Computed values

formula & system & method & remark & core-level Sn 3d5/2 binding-energy shift (relative to Sn bonded to 4 N in gaseous Sn(NMe2)4) [eV] \\
\hline
β-Si$_{3}$N$_{4}$(0001) surface with 6.0 NH$_{2}$ and 6.0 NH groups per nm² & Sn atom (in a molecule with no bond to the surface; bonded to 4 N) of intact adsorbed Sn(NMe2)4, adsorbate coverage of 0.67 per nm² & PBEsol ΔSCF on r2SCAN+rVV10 geometries & not checked against measurements & -0.42 \\